ordered CrSe1.5S0.5 (Cm) | LDA (remark: doubtful: it includes the strain energy of another functional's geometry) | energy of mixing from CrS2 and CrSe2 in the P63/mmc structure 14.05 meV/atom